Formula, Symmetry, Case, Method, Remark, Magnetic moment per atom [Bohr magnetons per atom], experiment
Li2InNiF8, Cmmm, -, HSE06, -, 0.08, -
S4Sn3Te4V, "P3m1, no. 156", -, rMS-RPBEl, -, 0.10, -
Fe5Ge, "P-3m1, no. 164", FM spin arrangement, mBEEF, -, 2.10, -
C8H20AsLiO4, C2/c, -, LC-ωPBE, -, 0.06, -
1T-Se2V, "P-3m1, no. 164", under 0.5 GPa, LDA+SOC, -, 0.00, -
BaMnO6SrV, "F-43m, no. 216", -, optB88-vdW, -, 0.21, -
Cd5Sc4Ti, "P4/mmm, no. 123", "+1% (110) biaxial strain, out-of-plane dimension fixed", PBEsol, -, 0.07, -
Mg5PrY2, "I4/mmm, no. 139", -, MS-B86bl, -, 0.28, -
Cu9EuSn4, "I4/mcm, no. 140", -, PBE+U, -, 0.50, -
Br6OsTl, "R-3m, no. 166", -0.75% uniaxial strain parallel to [11-20], HSE06, -, 0.00, -
BaMnZnF6, P312, -, r2SCAN, -, 0.56, -
FeH4Na2, "I4/mmm, no. 139", -, optB86b-vdW, doubtful, 0.15, -
FeMn3Nb4, "Pmmm, no. 47", "+1.6% (010) biaxial strain, out-of-plane dimension fixed", PBEsol, -, 0.10, -
Al5CoTi2, "P4/mmm, no. 123", under 4.5 GPa, PBEsol, -, 0.09, -
Fe2Pd8Ru, "C2/m, no. 12", -, PBEsol, -, 0.82, -
CoFeGa, "P3m1, no. 156", -, PBEsol, -, 0.79, -
CeCuGe2Mn, "I-4m2, no. 119", -, MS-PBEl, -, 0.90, -
HfMnPt2, "P4/mmm, no. 123", -, WC, -, 0.72, -
IrSi4O10, P4/ncc, on the lattice of CoSi4O10, DD-r²SCANH, -, 0.20, -
SrCuF4, I4/mcm, -, LDA, -, 0.17, -
FePt3, "I4/mmm, no. 139", biaxially strained by -1.5% in the (001) plane, PBEsol, -, 0.93, "unstrained FePt3 (disordered, Fm-3m): saturation moment per atom 1 μB (disordered by plastic deformation, 24.9 at.% Fe)"
MoS6SnV, "P3m1, no. 156", under 4 GPa, r²SCAN+SOC, -, 0.12, -
DyLi2Pb, "Fm-3m, no. 225", fixed DyPd2Pb cell, HISS, -, 1.00, -
AgAlPtRu, "F-43m, no. 216", -, rVV10, -, 0.20, -
CCoFe, "P2/m, no. 10", "spin spiral, turn angle 90°", LDA, -, 0.00, -
Ni5Zn, "Cmmm, no. 65", fixed MgNi5 cell, optPBE-vdW, -, 0.31, -
Cu9FeTi2, "P4/mmm, no. 123", -, optB88-vdW, doubtful, 0.38, -
Fe3PdPt2, "P4/mmm, no. 123", "spin spiral, turn angle 120°", PBEsol, -, 0.00, -
AlGd3O, "P-4m2, no. 115", under 3 GPa, HSE06, -, 0.00, -
Mn7S2Te5, "R3m, no. 160", -, PBEsol, -, 2.35, -
rutile VO2, P42/mnm, +2.25% shear strain between [110] and [001], PBEsol, -, 0.33, -
CaCl4Cu, "I4/mcm, no. 140", -, HSE06, -, 0.17, -